Calculated properties

GaCuMg2Se4 (I-42m), uniaxial strain ∥ [110]: +0.8% / HLE17 / computed Eg^dir 1.800 eV
Cu2NaKTeSe (C2/m) / DD-r2SCANH / computed band gap Eg 1.55 eV
SnSi3 (P-4m2), at 1 GPa / PBEsol (remark: doubtful: the gap is so narrow that the bands may be crossed or inverted) / computed band gap Eg 0.07 eV
InGa2Al3Sb6 (P3m1), -2% biaxial strain in the (11-20) plane / HSE06 / atomic volume 29.3 Å^3/atom
HfY2MgO6 (R-3) / DD-RSH-CAM / computed Eg^dir 7.281 eV
Ag3Pt (Pm-3m), ε_biax = +2% in the (111) plane / r2SCAN / atomic volume 17.0 Å^3/atom
RbMgAsBr5Cl (P1) / PBEsol / bulk modulus B0 15 GPa
Pt2ScYMg (I-4m2) / PBEsol / computed band gap Eg 0.00 eV
SnPbAg2Cl6 (R3) / LDA (remark: doubtful) / reciprocal of the direction-averaged inverse hole effective mass 1.519 m_0
Rh5Al3 (Cmmm) / optB86b-vdW (remark: doubtful: it includes the strain energy of another functional's geometry) / formation energy -0.73 eV/atom
PbPdF6 (R-3) / PBEsol / c13 9.12 GPa / c33 32.74 GPa / c44 21.54 GPa / longitudinal wave velocity of the polycrystalline aggregate 2.016 km s⁻¹ / speed of sound (shear waves, polycrystal) 1.358 km s⁻¹ / Debye temperature from elastic constants 174.3 K
Cu6LiGe (P-6m2) / PBEsol / formation energy -0.04 eV/atom